Computed values

Cu (copper) (Fm3̄m), step-edge kink (close-packed B step with triangular microfacets) on the (111) facet, using the kinked (17 19 9) surface without reconstruction, kink separation 11.4 Å, terraces of width 7.3 Å
functional: r2SCAN+rVV10 on rescaled PBEsol geometries
remark: this method missed its lab check; not converged with the slab's thickness or the k-mesh
estimated mean separation of thermally excited kinks (25 °C, independent-kink approximation): 49 nm
estimated mean separation of thermally excited kinks (200 °C, independent-kink approximation): 5.6 nm

Pt (Fm-3m), kink in the A step (close-packed, with a square microfacet) on the (111) surface, unreconstructed, from the vicinal (15 13 23) surface with kinks 12.5 Å apart and terraces 9.1 Å wide
functional: PBEsol
remark: the same calculation in r2SCAN+rVV10 missed its lab check
estimated mean separation of thermally excited kinks (25 °C, independent-kink approximation): 200 nm
estimated mean separation of thermally excited kinks (200 °C, independent-kink approximation): 14 nm
estimated mean separation of thermally excited kinks (400 °C, independent-kink approximation): 3.8 nm